According to PBEsol+D3, CaClI (space group C2/m) (+3% uniaxial strain along [001]) has a total energy per atom referenced to zero strain of 2.365 meV/atom and a uniaxial stress (tension positive) of 0.808 GPa.
At the MACE-MPA-0 (machine-learned potential) level, MnZn2CoSe4 (space group P-42m) (uniaxially strained by -0.75% along [001]) (remark: doubtful: it relaxed to a cell whose proportions differ from the given one's by over 8%) shows a total energy per atom referenced to zero strain of 0.119 meV/atom and a uniaxial stress (tension positive) of -0.219 GPa.
At the rMS-RPBEl level, ZnHfN2 (space group P3m1) (+1.5% uniaxial strain along [0001]) shows a total energy per atom referenced to zero strain of 2.690 meV/atom and a uniaxial stress (tension positive) of 4.831 GPa.
At the r2SCAN+SOC level, Rb2TeO3 (space group P321) (+1.5% biaxial strain in the (0001) plane) shows a total energy per atom referenced to zero strain of 1.818 meV/atom and a mean in-plane stress (negative in compression) of 0.824 GPa.